First-principles data

r²SCAN+rVV10 gives a C atom (bonded to H and 2 C) of intact adsorbed hexafluoroacetylacetone (enol) on bare monoclinic ZrO2(-111) (coverage 0.75 per nm²) (remark: at best metastable, as a reacted form is lower) an interatomic distance between bonded C and H atoms of 1.08 Å, a shortest C–C bond length of 1.35 Å, a largest bonded C–C distance of 1.50 Å and a height relative to the topmost heavy atom of the surface before adsorption of 1.9 Å. rev-vdW-DF2 gives MgCp2 adsorbed on Ir(111), with a quarter layer of O in fcc hollows (2×2) (coverage 0.98 per nm², intact) (remark: partly dissociated, with a bond stretched by over 18%) a shortest Mg(adsorbate)-Ir(surface) bond length of 2.65 Å.